Task: estimate the GGA-PBEsol result for a neutral Cu-on-Pd antisite (4-fold site) in Pd3CuO6 (Cmmm) (30-atom cell).
Answer: density of states within about 0.4 eV of the Fermi level 0.346 states/eV per atom